Sc2CoPtGa4 (space group Amm2) by r2SCAN -> states at the Fermi level per eV per atom of its element (Sc 3d) 0.69, states at the Fermi level per eV per atom of its element (Co 3d) 1.12, states at the Fermi level per eV per atom of its element (Pt 5d) 0.18, states at the Fermi level per eV per atom of its element (Ga 4s) 0.023, states at the Fermi level per eV per atom of its element (Ga 4p) 0.27
YbPdAl2 (space group Cmcm) by r2SCAN -> plasma frequency 4.02 eV, rms Fermi velocity 3.88 ×10⁵ m/s, resistivity times mean free path 12.6 ×10⁻¹⁶ Ω m², lowest plasma frequency 3.79 eV, highest plasma frequency 4.20 eV, resistivity times mean free path along best axis 11.8 ×10⁻¹⁶ Ω m²
Tl3Cu2CrF9 (space group C2/m) by r²SCAN+U -> nearest neighbours (Cr–F) 1.91 Å, nearest neighbours (Cu–F) 1.99 Å, nearest neighbours (Tl–F) 2.74 Å
Ra2ThO4 (space group Pbam) by r²SCAN shifted to the HSE06 gap -> refractive index at 589 nm (along a) 1.97, refractive index at 589 nm (along b) 1.97, refractive index at 589 nm (along c) 2.01
Sr2LaRh9 (space group R-3m) by r2SCAN -> interband ε2 (0.5 eV) 131, interband ε2 (0.75 eV) 64, interband ε2 (1 eV) 52, interband ε2 (1.25 eV) 41, interband ε2 (1.5 eV) 35, interband ε2 (2 eV) 27
Pd5Pt5Al2 (space group C2/m) by r2SCAN -> elastic constant (C44) 98.6 GPa, elastic constant (C55) 81.0 GPa, elastic constant (C66) 89.1 GPa, elastic constant (C15) -7.5 GPa, elastic constant (C25) 0.5 GPa, elastic constant (C35) 8.9 GPa
Nb2OsB2 (space group P4/mnc) by r2SCAN -> mean Bader basin volume (Nb) 11.7 Å³, mean Bader basin volume (Os) 17.3 Å³, mean Bader basin volume (B) 9.5 Å³
CoRhTeO6 (space group P-31c) by r²SCAN+U -> field gradient Vzz (Te) 5.82 ×10²¹ V/m², field gradient's asymmetry (Te) 0.01, field gradient Vzz (O) -11.3 ×10²¹ V/m², field gradient's asymmetry (O) 0.51, quadrupole coupling size (O) 6.99 MHz, highest NQR line (O) 2.00 MHz